Simulation summary

* cation–anion codoped Pca2₁ Hf₀.₅Zr₀.₅O₂ (La on 3.12% of cation sites, H on 1.56% of anion sites), stress-free, one quasi-random Zr16Hf15LaO63H cell, uniform polarization reversal with oxygen crossing the cation planes, through Pbcm: DFT (PBEsol) (remark: the same calculation in r2SCAN+rVV10 missed its lab check; real films switch at far lower fields) intrinsic coercive field from max. dE/dP along the path, forward switching 16.5 MV/cm, ideal coercive field from the steepest point of the switching energy profile, backward 16.4 MV/cm
* F on O's site in amorphous In-Ga-Zn oxide (In:Ga:Zn = 5:1:3), mean over sites: HSE06 (relaxed in HSE06) (remark: a learned potential made the glass; not checked against measurements; the sites that gave a value needn't be typical; some of the neutral vacancies are shallow in r2SCAN, and may ionise in a larger cell) Fermi level, counted upwards from the conduction band minimum, at which the ion takes two electrons and parts into a neutral O vacancy and a distant ion (charge +1) 0.88 eV